DFT results

Crystal & Space group & Functional & Effective density of states in the valence band at 300 K [cm^-3] & Energy separation to the next valence band of the same spin [eV] & ΔE to VB top of opposite spin [eV] \\
\hline
Co3Mn5O16 & Cm & r2SCAN+U & 1.6e+20 & 0.16 & 0.17 \\